Relaxed structures from a DFT study of the C vacancy at the Si core of the 90° Shockley partial in SiC (F-43m)

They can include metastable forms and reference structures, such as a clean host or a free molecule. Learned potentials proposed many of the starting structures, and made any amorphous part.

The defect in the dipole's cell (C287Si288, charge +1, net moment 1 μB), relaxed in r2SCAN:
575
Lattice="15.0888 -15.1411 0.0158 16.9147 15.1411 -0.0209 0 0 12.3218" pbc="T T T"
C 15.707 -12.924 0.012
Si 17.451 -12.275 0.013
C 12.054 -10.416 0.014
Si 13.836 -9.779 0.012
C 8.445 -7.88 0.023
C 13.825 -7.884 0.01
Si 10.246 -7.251 0.011
Si 15.609 -7.253 0.007
C 15.647 -5.363 0.006
C 20.929 -5.378 0.003
C 10.28 -5.336 0.004
Si 22.703 -4.785 0.02
Si 6.637 -4.667 0.022
Si 12.101 -4.722 0.007
Si 17.435 -4.731 0.002
C 22.756 -2.9 0.022
C 27.849 -2.919 0.008
C 12.203 -2.828 0.005
C 6.603 -2.712 0.024
Si 2.888 -2.187 0.019
Si 14.041 -2.201 0.002
C 2.623 -0.301 0.037
C 14.279 -0.316 -0.001
Si 0.811 0.326 0.007
Si 6.076 0.479 0.033
C 16.269 2.211 -0.006
C 27.267 2.157 0.008
Si 29.043 2.828 -0.003
C 12.85 4.745 -0.002
C 18.152 4.738 -0.001
C 23.548 4.685 0.031
Si 25.351 5.329 0.009
Si 14.62 5.369 -0.002
Si 19.952 5.361 0.006
C 9.342 7.238 -0.007
C 14.633 7.248 0.004
C 19.976 7.266 0.004
Si 11.105 7.849 0.016
Si 16.401 7.887 0
Si 21.768 7.902 0.012
C 11.085 9.711 0.045
C 16.369 9.775 -0.003
C 21.758 9.823 0.004
Si 12.83 10.353 0.005
Si 18.135 10.413 -0.004
C 18.043 12.303 -0.011
Si 14.474 12.906 -0.016
Si 8.462 -2.21 0.072
Si 10.839 0.453 0.055
Si 23.542 2.756 0.066
Si 24.526 -2.325 0.17
C 25.058 -0.501 0.607
Si 8.596 0.297 1.073
C 26.592 -0.495 1.317
C 8.416 2.23 1.422
C 13.052 -12.936 1.549
C 20.023 -10.349 1.532
Si 16.502 -9.767 1.549
C 16.491 -7.882 1.546
C 21.776 -7.88 1.534
Si 23.548 -7.295 1.546
Si 18.26 -7.245 1.543
C 18.294 -5.365 1.542
Si 20.069 -4.751 1.543
Si 9.391 -4.716 1.547
Si 14.777 -4.731 1.548
C 20.152 -2.867 1.538
C 9.468 -2.813 1.535
C 14.882 -2.838 1.548
Si 11.352 -2.176 1.541
Si 16.699 -2.204 1.537
C 22.171 -0.381 1.488
C 11.671 -0.299 1.548
C 16.928 -0.318 1.522
Si 13.457 0.328 1.538
Si 18.757 0.313 1.496
Si 30.174 0.311 1.514
C 3.253 2.239 1.535
C 13.624 2.213 1.531
C 18.955 2.201 1.526
Si 15.412 2.847 1.533
Si 20.792 2.806 1.533
Si 4.962 2.933 1.527
Si 10.169 2.896 1.509
C 15.487 4.733 1.538
C 20.845 4.712 1.543
C 26.243 4.665 1.543
C 10.202 4.757 1.526
Si 6.693 5.407 1.503
Si 11.976 5.362 1.538
Si 17.271 5.369 1.539
C 17.292 7.261 1.54
Si 13.745 7.866 1.545
Si 19.075 7.896 1.543
C 13.715 9.744 1.547
C 19.052 9.795 1.539
Si 15.465 10.393 1.537
Si 20.833 10.444 1.544
C 15.376 12.279 1.525
Si 17.114 12.931 1.526
C 16.891 14.822 1.521
Si 14.811 -12.294 1.553
C 14.737 -10.405 1.551
Si 11.132 -9.809 1.557
C 11.133 -7.892 1.555
Si 12.933 -7.258 1.553
Si 7.546 -7.236 1.567
C 12.971 -5.356 1.553
C 23.545 -5.448 1.556
C 7.56 -5.295 1.56
Si 25.295 -4.84 1.623
C 3.849 -2.797 1.561
Si 21.927 -2.272 1.552
Si 26.968 -2.331 1.555
Si 5.634 -2.115 1.582
C 5.36 -0.231 1.606
Si 3.479 0.359 1.563
Si 26.268 2.725 1.554
Si 22.653 5.329 1.57
C 11.983 7.228 1.552
C 22.669 7.256 1.554
C 25.266 -2.998 1.714
C 24.382 2.107 1.657
Si 23.92 0.231 1.869
C 9.062 -0.311 2.891
C 29.28 -0.338 3.013
Si 21.339 0.269 3.017
Si 27.402 0.263 2.965
C 10.995 2.225 3.05
Si 7.565 2.92 2.996
C 7.578 4.781 3.026
C 15.712 -12.925 3.091
Si 17.456 -12.28 3.096
C 12.05 -10.425 3.094
C 17.392 -10.398 3.088
Si 13.833 -9.784 3.091
Si 19.142 -9.748 3.082
C 8.444 -7.887 3.104
C 13.824 -7.888 3.091
C 19.13 -7.881 3.082
Si 15.608 -7.255 3.087
Si 20.895 -7.271 3.076
Si 10.243 -7.25 3.1
C 15.648 -5.366 3.086
C 20.905 -5.415 3.082
C 10.271 -5.331 3.101
Si 22.672 -4.846 3.089
Si 12.09 -4.715 3.097
Si 17.434 -4.732 3.082
Si 6.654 -4.641 3.107
C 22.679 -3.02 3.087
C 27.852 -2.906 3.102
C 12.175 -2.812 3.105
C 17.537 -2.846 3.078
C 6.655 -2.67 3.105
Si 2.875 -2.193 3.093
Si 14.028 -2.197 3.091
Si 19.328 -2.222 3.075
Si 8.604 -2.135 3.065
C 2.631 -0.302 3.087
C 14.262 -0.311 3.092
C 19.543 -0.334 3.053
Si 0.823 0.326 3.072
Si 10.819 0.342 3.072
Si 16.087 0.324 3.074
C 16.272 2.21 3.071
C 21.655 2.157 3.095
C 27.242 2.162 3.067
C 5.806 2.358 3.068
Si 12.773 2.849 3.068
Si 18.079 2.841 3.069
Si 29.031 2.817 3.064
C 12.838 4.727 3.077
C 18.154 4.735 3.076
C 23.544 4.681 3.131
Si 25.351 5.324 3.091
Si 9.338 5.386 3.063
Si 14.612 5.36 3.078
Si 19.954 5.358 3.083
C 9.338 7.241 3.075
C 14.628 7.241 3.083
C 19.977 7.266 3.082
Si 11.107 7.84 3.098
Si 16.396 7.882 3.08
Si 21.772 7.905 3.09
C 11.093 9.693 3.126
C 16.364 9.77 3.077
C 21.767 9.831 3.083
Si 12.829 10.354 3.093
Si 18.129 10.408 3.076
C 18.035 12.299 3.067
Si 14.468 12.915 3.057
Si 6.002 0.514 3.224
Si 23.531 2.756 3.187
Si 24.36 -2.349 3.266
C 23.845 -0.514 3.731
Si 8.097 0.503 4.247
C 22.304 -0.502 4.402
C 26.736 -0.382 4.55
C 8.431 2.313 4.536
C 13.037 -12.94 4.626
Si 14.804 -12.3 4.631
C 14.732 -10.41 4.632
C 20.025 -10.359 4.628
Si 11.15 -9.788 4.637
Si 16.499 -9.771 4.628
C 11.144 -7.882 4.637
C 16.488 -7.885 4.627
C 21.779 -7.885 4.613
Si 12.938 -7.253 4.632
Si 23.548 -7.287 4.631
Si 7.544 -7.237 4.645
Si 18.257 -7.249 4.622
C 12.977 -5.356 4.63
C 18.288 -5.372 4.623
C 23.547 -5.432 4.64
C 7.553 -5.304 4.644
Si 20.063 -4.764 4.62
Si 9.37 -4.678 4.644
Si 14.78 -4.731 4.626
C 20.138 -2.891 4.618
C 3.812 -2.83 4.63
C 14.888 -2.841 4.623
Si 21.909 -2.328 4.609
Si 26.963 -2.274 4.632
Si 16.7 -2.203 4.618
Si 5.578 -2.147 4.639
C 16.926 -0.317 4.611
Si 13.421 0.338 4.636
Si 18.736 0.316 4.597
Si 30.153 0.308 4.572
C 3.248 2.232 4.624
C 13.624 2.218 4.612
C 18.942 2.206 4.613
Si 15.415 2.846 4.611
Si 20.771 2.819 4.619
Si 26.338 2.804 4.64
Si 4.967 2.918 4.62
Si 10.186 2.899 4.588
C 15.488 4.733 4.617
C 20.837 4.721 4.627
C 26.278 4.71 4.627
C 10.211 4.762 4.601
Si 6.696 5.396 4.582
Si 11.98 5.367 4.62
Si 17.271 5.365 4.617
C 11.987 7.232 4.634
C 17.289 7.255 4.619
C 22.664 7.259 4.635
Si 13.748 7.865 4.625
Si 19.07 7.886 4.622
C 13.719 9.739 4.627
C 19.04 9.781 4.617
Si 15.465 10.395 4.616
Si 20.817 10.421 4.62
C 15.375 12.285 4.603
Si 17.114 12.932 4.605
C 16.893 14.824 4.586
Si 25.304 -4.829 4.681
C 25.281 -2.977 4.739
C 9.409 -2.75 4.651
Si 11.297 -2.161 4.657
C 5.159 -0.283 4.683
C 11.553 -0.275 4.676
Si 3.414 0.34 4.65
C 24.556 2.141 4.743
Si 22.645 5.339 4.652
Si 24.989 0.257 4.955
C 7.821 -0.286 5.964
Si 21.512 0.26 6.046
Si 19.339 -2.219 6.15
Si 8.323 -2.143 6.115
C 19.629 -0.336 6.098
C 29.365 -0.34 6.13
Si 16.088 0.324 6.144
Si 27.569 0.262 6.084
C 21.687 2.159 6.137
C 5.868 2.26 6.141
C 11.062 2.341 6.144
Si 7.58 2.939 6.087
C 7.576 4.79 6.118
Si 9.342 5.388 6.139
Si 14.475 12.907 6.146
C 15.705 -12.926 6.173
Si 17.45 -12.28 6.172
C 12.054 -10.417 6.178
C 17.392 -10.394 6.168
Si 13.835 -9.78 6.174
Si 19.142 -9.736 6.159
C 8.444 -7.881 6.185
C 13.825 -7.885 6.173
C 19.136 -7.865 6.161
Si 15.609 -7.253 6.168
Si 20.907 -7.253 6.155
Si 10.243 -7.245 6.176
C 15.648 -5.362 6.167
C 20.93 -5.381 6.162
C 10.276 -5.332 6.169
Si 22.703 -4.787 6.179
Si 6.602 -4.697 6.181
Si 12.095 -4.719 6.169
Si 17.435 -4.73 6.162
C 22.756 -2.901 6.182
C 27.85 -2.918 6.169
C 6.528 -2.803 6.178
C 12.197 -2.826 6.164
C 17.54 -2.842 6.158
Si 2.876 -2.195 6.177
Si 14.036 -2.199 6.161
C 2.614 -0.307 6.195
C 14.286 -0.315 6.152
Si 0.808 0.323 6.168
Si 6.044 0.367 6.175
C 16.271 2.212 6.153
C 27.267 2.157 6.169
Si 18.075 2.844 6.152
Si 23.542 2.756 6.227
Si 29.042 2.827 6.159
Si 12.819 2.897 6.153
C 18.15 4.734 6.16
C 23.548 4.683 6.192
C 12.863 4.761 6.16
Si 25.35 5.329 6.17
Si 14.627 5.377 6.16
Si 19.948 5.355 6.166
C 9.34 7.24 6.152
C 14.636 7.254 6.164
C 19.967 7.254 6.165
Si 11.106 7.851 6.176
Si 16.401 7.888 6.16
Si 21.756 7.887 6.172
C 11.085 9.713 6.206
C 16.366 9.774 6.158
C 21.734 9.791 6.163
Si 12.831 10.354 6.166
Si 18.13 10.409 6.157
C 18.035 12.299 6.15
Si 24.526 -2.325 6.33
Si 10.915 0.497 6.284
C 25.058 -0.501 6.768
Si 8.806 0.518 7.314
C 26.593 -0.495 7.479
C 9.413 -2.728 7.638
C 22.171 -0.38 7.648
C 8.443 2.328 7.614
C 13.052 -12.937 7.711
Si 14.811 -12.295 7.714
C 14.738 -10.406 7.713
C 20.027 -10.36 7.687
Si 11.131 -9.806 7.719
Si 16.503 -9.768 7.708
C 11.132 -7.886 7.718
C 16.492 -7.882 7.707
C 21.776 -7.878 7.693
Si 12.933 -7.256 7.714
Si 23.548 -7.291 7.705
Si 7.546 -7.23 7.727
Si 18.261 -7.244 7.702
C 12.971 -5.354 7.713
C 18.294 -5.365 7.702
C 23.545 -5.445 7.717
C 7.554 -5.293 7.718
Si 20.07 -4.751 7.703
Si 9.371 -4.659 7.684
Si 14.777 -4.729 7.707
C 20.152 -2.867 7.698
C 3.83 -2.811 7.723
C 14.883 -2.836 7.705
Si 21.927 -2.272 7.712
Si 26.969 -2.33 7.716
Si 11.343 -2.155 7.69
Si 16.7 -2.202 7.697
Si 5.611 -2.144 7.734
C 11.755 -0.302 7.734
C 16.933 -0.316 7.68
Si 3.471 0.349 7.723
Si 13.502 0.328 7.709
Si 18.759 0.313 7.655
Si 30.176 0.311 7.677
C 3.255 2.233 7.693
C 13.643 2.218 7.694
C 18.956 2.202 7.686
Si 26.268 2.726 7.716
Si 20.792 2.806 7.694
Si 4.971 2.914 7.667
Si 15.423 2.851 7.696
Si 10.198 2.952 7.674
C 15.493 4.737 7.699
C 20.845 4.712 7.704
C 26.243 4.667 7.705
C 10.217 4.796 7.691
Si 22.653 5.33 7.731
Si 6.692 5.41 7.657
Si 11.989 5.382 7.699
Si 17.274 5.369 7.7
C 11.99 7.243 7.714
C 17.292 7.261 7.702
C 22.669 7.255 7.715
Si 13.75 7.873 7.706
Si 19.073 7.892 7.703
C 13.718 9.749 7.709
C 19.046 9.789 7.7
Si 15.467 10.396 7.699
Si 20.824 10.432 7.701
C 15.378 12.281 7.688
Si 17.116 12.931 7.69
C 16.895 14.822 7.686
Si 25.295 -4.839 7.784
C 5.327 -0.255 7.768
C 24.382 2.108 7.819
C 25.267 -2.996 7.875
Si 23.92 0.232 8.03
C 9.101 -0.262 9.054
Si 27.403 0.264 9.126
Si 7.562 2.972 9.147
C 17.393 -10.398 9.247
Si 19.144 -9.748 9.235
C 19.131 -7.88 9.24
Si 15.609 -7.254 9.247
Si 20.895 -7.268 9.236
C 15.649 -5.365 9.245
C 20.906 -5.413 9.243
C 10.262 -5.293 9.248
Si 17.434 -4.731 9.242
C 22.679 -3.019 9.248
C 17.537 -2.844 9.238
Si 14.034 -2.192 9.247
Si 19.328 -2.221 9.235
Si 8.597 -2.09 9.207
C 19.544 -0.333 9.214
C 29.281 -0.337 9.175
Si 0.828 0.326 9.239
Si 16.105 0.325 9.24
Si 21.34 0.27 9.178
Si 10.877 0.352 9.231
C 11.011 2.239 9.208
C 16.28 2.213 9.235
C 27.243 2.163 9.228
C 5.811 2.365 9.224
Si 18.084 2.843 9.232
Si 29.032 2.817 9.225
Si 12.789 2.857 9.227
C 12.845 4.735 9.238
C 18.158 4.738 9.238
C 7.575 4.814 9.195
Si 9.343 5.405 9.226
Si 14.619 5.364 9.239
Si 19.956 5.361 9.244
C 14.631 7.245 9.244
C 9.339 7.254 9.239
C 19.98 7.269 9.243
Si 16.4 7.885 9.242
Si 21.774 7.909 9.25
C 16.367 9.773 9.24
C 21.771 9.837 9.243
Si 18.132 10.41 9.239
C 18.039 12.301 9.233
Si 14.469 12.916 9.219
C 15.714 -12.925 9.253
Si 17.458 -12.28 9.252
C 12.051 -10.423 9.254
Si 13.834 -9.783 9.251
C 8.444 -7.879 9.265
C 13.825 -7.887 9.251
Si 10.239 -7.232 9.256
Si 22.673 -4.844 9.25
Si 12.091 -4.706 9.252
Si 6.658 -4.631 9.261
C 27.853 -2.904 9.264
C 12.175 -2.81 9.255
C 6.658 -2.654 9.263
Si 2.881 -2.192 9.259
C 2.643 -0.3 9.261
C 14.297 -0.309 9.262
C 21.656 2.159 9.257
Si 23.531 2.758 9.348
C 23.545 4.685 9.293
Si 25.352 5.328 9.253
Si 11.11 7.848 9.259
C 11.094 9.699 9.289
Si 12.831 10.358 9.255
Si 24.36 -2.348 9.428
Si 5.975 0.515 9.352
C 23.845 -0.513 9.892
Si 8.071 0.592 10.303
C 22.304 -0.501 10.564
C 26.735 -0.381 10.71
Si 30.154 0.309 10.734
C 8.427 2.351 10.691
Si 10.191 2.909 10.74
Si 6.694 5.412 10.749
C 16.894 14.826 10.749
C 13.038 -12.939 10.786
Si 14.806 -12.299 10.791
C 14.734 -10.409 10.792
C 20.024 -10.345 10.784
Si 11.15 -9.784 10.795
Si 16.501 -9.77 10.788
C 11.143 -7.875 10.791
C 16.489 -7.884 10.787
C 21.778 -7.874 10.778
Si 12.939 -7.251 10.79
Si 23.549 -7.281 10.795
Si 7.548 -7.229 10.806
Si 18.258 -7.248 10.781
C 12.977 -5.354 10.787
C 18.289 -5.372 10.783
C 23.547 -5.428 10.803
C 7.561 -5.284 10.804
Si 20.063 -4.764 10.781
Si 25.304 -4.827 10.843
Si 9.374 -4.667 10.805
Si 14.781 -4.73 10.785
C 20.137 -2.891 10.779
C 3.84 -2.811 10.798
C 14.889 -2.841 10.783
C 9.426 -2.696 10.816
Si 21.909 -2.328 10.771
Si 26.963 -2.273 10.794
Si 11.326 -2.157 10.808
Si 16.702 -2.203 10.78
Si 5.614 -2.116 10.801
C 11.589 -0.279 10.822
C 16.933 -0.317 10.779
Si 3.43 0.35 10.825
Si 13.442 0.338 10.796
Si 18.74 0.317 10.762
C 3.25 2.238 10.784
C 13.626 2.218 10.774
C 18.945 2.207 10.776
Si 15.417 2.848 10.774
Si 20.773 2.822 10.782
Si 26.338 2.806 10.801
Si 4.959 2.939 10.771
C 15.489 4.734 10.779
C 20.839 4.725 10.789
C 26.279 4.712 10.787
C 10.213 4.767 10.761
Si 22.647 5.344 10.813
Si 11.982 5.37 10.779
Si 17.274 5.368 10.779
C 11.988 7.233 10.795
C 17.293 7.26 10.781
C 22.669 7.268 10.796
Si 13.749 7.866 10.786
Si 19.076 7.894 10.783
C 13.721 9.74 10.788
C 19.051 9.791 10.779
Si 15.467 10.397 10.778
Si 20.831 10.437 10.781
C 15.377 12.287 10.766
Si 17.117 12.934 10.768
C 25.281 -2.975 10.9
C 5.21 -0.253 10.869
C 24.556 2.142 10.904
Si 24.989 0.258 11.116
Si 21.512 0.261 12.208
Si 27.568 0.262 12.244
C 17.392 -10.391 12.329
Si 19.141 -9.73 12.322
C 19.136 -7.861 12.323
Si 20.906 -7.249 12.32
C 17.54 -2.843 12.321
Si 19.339 -2.219 12.312
C 19.631 -0.336 12.261
C 29.363 -0.34 12.289
Si 16.086 0.324 12.311
C 21.687 2.16 12.298
C 5.847 2.323 12.303
C 11.027 2.297 12.296
Si 18.076 2.845 12.314
Si 12.798 2.876 12.312
Si 7.576 2.951 12.253
C 7.577 4.797 12.283
Si 9.343 5.386 12.302
